Task: estimate the HSE06 result for the Fe_i defect in alpha-quartz SiO2 [P3221, No. 154] (total magnetic moment 4 μB for q = 0 and 3 μB for q = -1) (remark: one vibration describes it poorly; such values missed their lab check).
Answer: SHR in charge state 0, from the geometry of charge state -1 43, effective harmonic phonon energy of the q = 0 potential energy curve in the 0/-1 configuration coordinate diagram 29 meV, SHR in charge state -1, from the geometry of charge state 0 29, effective harmonic phonon energy of the q = -1 potential energy curve in the 0/-1 configuration coordinate diagram 31 meV and free-to-bound emission linewidth at 0 K (hole capture in charge state -1) 0.51 eV

Q: What does HISS give for the N_i defect in m-HfO2 (net magnetization 0 μB (q = +1), 1 μB (q = 0), metastable geometry for q = +1) (remark: a lower electronic state was found; one vibration describes it poorly; from an extrapolated curve; such values missed their lab check)?
A: The SHR in charge state 0, from the geometry of charge state +1 is 160.